Simulation summary

Ag3Ga2AlS6 (I-4)
functional: PET-OMat-S+D3(BJ) (machine-learned potential)
V/N: 21.1 Å³ per atom

Sr2AuN(11-20) surface (R-3m), slab thickness = 5.7 Å
functional: r2SCAN meta-GGA
VBM depth below vacuum: 2.73 eV

BaNiO3 (P63mc), Co substituting for Ni, 1 in 6
functional: HSE06 hybrid DFT
remark: doubtful
calculated maximum bandgap in the neighbourhood of the Fermi energy: 2.503 eV

L12 MnPt3
functional: HISS
electronic DOS in a window of about ±0.4 eV centered on the Fermi energy: 0.373 states/eV per atom
DOS spin polarization near EF: 9.16 %
largest single-site spin moment (m_max): 4.395 μ_B
experiment: ordered moment = 3.64 μB (Cu3Au type, for Mn, ordered state)

AuAlS2 (R-3m), (11-20) surface, 12.3 Å film
functional: r2SCAN meta-GGA
conduction band minimum below the vacuum level: 3.94 eV

Li2AcBS4(100) surface (I-42m), slab thickness = 6.3 Å
functional: HSE06 hybrid DFT
calculated minimum vertical band gap: 2.905 eV

Ta3Mo5(100) surface (I4mm), slab thickness = 6.7 Å
functional: r2SCAN meta-GGA
avg. NN distance rNN: 2.696 angstrom
film thickness measured between the outermost atomic centers: 4.597 angstrom
shortest nearest-neighbor distance: 2.651 angstrom

SrAu6Ga4 (P-6m2), neutral Ga vacancy (8-fold site), 33-atom cell, from the pure elements
functional: DFT-LDA
remark: doubtful: it includes the strain energy of another functional's geometry
defect formation energy: 1.76 eV